Computed values

According to HSE, α-Mg₃Sb₂(0001) (Mg-terminated, with Sb beneath, from the bulk band edges) has a CBM depth below vacuum of 2.94 eV. In the lab, Mg3Sb2 (P-3m1) shows an electron affinity of 3 eV.

According to r²SCAN, a neutral Sc vacancy in Ba2Sc2(B2O5)(BO3)2 [C2/c] (site 4a at 0 0 0, Sc-rich) has an unrelaxed defect formation energy of 14.91 eV and a net magnetic moment change Δμ of 1 μB.

At the r2SCAN+rVV10 with HSE06 band edges level, a S dopant on a Cl site in HgCd₃Cl₈ [R3̄m, #166] (Wyck. 18h, x/a = 0.16, y/b = 0.84, z/c = 0.58) shows a 300 K emission peak width (FWHM) for capture of a CBM electron by the 0 charge state of 0.46 eV.

At the r²SCAN level, a self-trapped hole (STH) in GaAl₃N₄ [Pmn2₁, #31] (remark: no self-trapped carrier was found) shows a trapping energy E_trap of 0.00 eV.

According to r²SCAN, the (20-1) surface of Cr3S4-type FeTi2S4 [C2/m] (ending in S over Ti) has an average surface stress (fxx + fyy)/2 (positive in tension) of 0.8 N/m.

At the r²SCAN level, the (01-12) surface of Ba10(PO4)6S [P-3] (ending in BaO (out of Ba3O) over O, O (out of PO3), half a plane of Ba, PO2 (out of PO3), 2 Ba (out of Ba3O) and Ba, from the bulk band edges) shows an E_vac − E_VBM of 4.07 eV.

According to r2SCAN with HSE06 band edges, a Cr dopant on a Ga site in GaAlN₂ [P3m1, #156] has an emission FWHM at 300 K for hole capture in charge state 0 of 0.58 eV.

According to r2SCAN+U, a (0001)-oriented surface of kutnahorite (CaMn(CO₃)₂) (terminated by half a plane of Ca, with CO₃ beneath, from the bulk band edges) has an E_vac − E_VBM of 5.07 eV.